Computed values

- diamond cubic Si, Si vacancy (v_Si), charge +1, spin 1/2, about D2d symmetry, nucleus: Si with 4 Si at 2.35 to 2.39 Å, 3.9 Å from the atom with the most spin, mean of 8 alike: HSE06 (remark: the ground state is unsure; may not be the lowest state of this charge; not fully relaxed; not the lowest state that a search found; the isotropic part lacks core polarization) isotropic ²⁹Si hyperfine coupling a -9.13 MHz, axial ²⁹Si hyperfine coupling b (A∥ = a + 2b) -2.02 MHz